DFT results

Task: estimate the r2SCAN+rVV10 result for Ca2ScZrSb4 [P2/m].
Answer: average Bader volume of Ca 14.7 Å^3, average Bader volume of Sc 12.3 Å^3, average Bader volume of Zr 16.3 Å^3 and average Bader volume of Sb 41.8 Å^3

Q: What does DFT (r2SCAN) give for Co2Ir [P6/mmm, #191]?
A: The reflectivity (450 nm) is 65 %, the reflectivity (550 nm) is 65 %, the reflectivity (633 nm) is 64 % and the reflectivity (650 nm) is 64 %.

Q: What does r2SCAN+rVV10 give for BaAg2(CO3)2 [P-3] (remark: elastically unstable)?
A: The mass per unit volume is 4.76 g cm⁻³.

Task: estimate the r2SCAN+rVV10 result for C24H30N8O6S2 [P-1].
Answer: me* 15.00 mₑ

Task: estimate the DFT (r2SCAN) result for Y2Ag15Zn2 [R-3m, #166].
Answer: average Bader volume of Y 18.2 Å^3, average Bader volume of Ag 19.4 Å^3 and average Bader volume of Zn 17.4 Å^3

Task: estimate the r2SCAN+U+rVV10 result for ordered Rb0.5K0.5VBr4 [R-3, #148].
Answer: formation enthalpy -1.3 eV atom⁻¹

Q: What does r2SCAN+rVV10 give for Y3GeTe2 [C2/m, #12]?
A: The Y 4d contribution to N(EF) in states per eV per Y atom is 0.56, the Ge 4s contribution to N(EF) in states per eV per Ge atom is 0.003, the Ge 4p contribution to N(EF) in states per eV per Ge atom is 0.083, the Te 5s contribution to N(EF) in states per eV per Te atom is 0.003 and the Te 5p contribution to N(EF) in states per eV per Te atom is 0.064.

Q: What does DFT (r2SCAN) give for SrNiPdSi2 [I-4m2, #119]?
A: The mean atomic volume is 18 Å3/atom.

Q: What does DFT (r2SCAN) give for CaCuMg14O16 [P4/mmm]?
A: The B/G ratio is 1.34, the speed of longitudinal sound waves is 9.24 km/s, the transverse sound velocity is 5.65 km/s, the Debye velocity is 6.23 km/s, the ΘD is 872 K and the minimum lattice thermal conductivity κ_min is 2.5 W m⁻¹ K⁻¹.

Task: estimate the r2SCAN+U+rVV10 result for CoVI6 [C2/m, #12].
Answer: unsigned on-site spin magnetic moment (Co, w/ SOC) 2.56 μB, unsigned on-site spin magnetic moment (V, w/ SOC) 1.98 μB and net spin moment μS from a spin-orbit calculation 4.68 μB per formula unit

Task: estimate the DFT (r2SCAN) result for X2-Sc2SiO5 [C2/c].
Answer: me* (DOS) 6.4 mₑ, effective conduction band density of states (300 K) 4e+20 per cm³, energy offset of the second conduction band from the first 0.10 eV, hole effective mass mh* 4.9 mₑ, density of states effective mass of holes 10 mₑ and effective density of states at the valence band edge at 300 K 8.1e+20 per cm³

Q: What does DFT (r2SCAN) give for the 193Ir nuclear gamma resonance (NGR) spectrum of Ti6IrPt [Pm-3, #200]?
A: The iridium isomer shift referenced to metallic iridium is 1.96 mm/s.

Task: estimate the r2SCAN+U result for SrCo(AsO4)(OH) [P212121, #19].
Answer: average Bader volume of Sr 16.3 Å^3, average Bader volume of Co 9.3 Å^3, average Bader volume of H 1.7 Å^3, average Bader volume of As 7.7 Å^3 and average Bader volume of O 14.3 Å^3

Q: What does DFT (r2SCAN) give for LaPdGa2Al [I-4m2, #119]?
A: The absorption cross section per unit volume of a small sphere in water from 400 to 700 nm is 17 μm²/μm³ and the absorption cross section per unit volume of a small sphere in water from 700 to 1350 nm is 6.8 μm²/μm³.

Q: What does DFT (r2SCAN) give for Sb3O4Cl [P2/c, #13]?
A: The 5s orbital population per Sb atom (occupied states) is 1.6, the occupied Sb 5s band centre relative to the VBM is -6.10 eV, the 5p orbital population per Sb atom (occupied states) is 1.5, the occupied Sb 5p band centre relative to the VBM is -3.74 eV, the 2p orbital population per O atom (occupied states) is 5.0 and the occupied O 2p band centre relative to the VBM is -3.42 eV.

Q: What does DFT (r2SCAN) give for Y2Sc [I4/mmm]?
A: The magnetic moment per atom is 0.2 μB per atom.

Task: estimate the hybrid DFT (HSE06) result for La2Cu2O5 [Ima2, #46].
Answer: computed Eg 1.7 eV

Q: What does r2SCAN+rVV10 give for TlMn3S6 [P-3m1]?
A: The first-neighbor distance r(Mn–S) is 2.35 Å and the first-neighbor distance r(Tl–S) is 3.32 Å.

Task: estimate the r2SCAN shifted to the HSE06 gap result for Ca11(CN2)2N6 [P42/mnm, #136].
Answer: computed absorption edge offset above Eg 0.66 eV, direct-transition absorption onset at α = 10 × 10⁴ cm⁻¹ 3.10 eV, optical absorption coefficient for vertical transitions at a wavelength of 589 nm 0.18 per μm and maximum theoretical PV efficiency for a 0.5-micrometer-thick absorber (direct absorption only) 13.7 %

Q: What does r2SCAN+rVV10 give for C16H10BrFO [P-1, #2]?
A: The first-neighbor distance r(C–H) is 1.08 Å, the first-neighbor distance r(C–O) is 1.23 Å, the first-neighbor distance r(C–F) is 1.35 Å, the shortest C–C bond length is 1.36 Å and the first-neighbor distance r(C–Br) is 1.90 Å.

Q: What does r2SCAN+rVV10 give for Li3Y3NpTe8 [R-3m, #166]?
A: The unsigned on-site spin magnetic moment (Np, w/ SOC) is 3.12 μB.

Q: What does DFT (r2SCAN) give for HfTi3Nb [P-1, #2]?
A: The shortest Nb–Nb bond length is 2.69 Å, the shortest Ti–Ti bond length is 2.74 Å and the first-neighbor distance r(Hf–Ti) is 2.89 Å.

Task: estimate the r2SCAN+U result for MgZn2Cr3O8 [R-3m].
Answer: real dielectric function ε1(633 nm) 4.1 and Im(ε) at 633 nm 0.44

Task: estimate the DFT (r2SCAN) result for Sr3Ag2Sn4 [C2/m].
Answer: reflectivity (450 nm) 45 %, reflectivity (550 nm) 48 %, reflectivity (633 nm) 41 % and reflectivity (650 nm) 41 %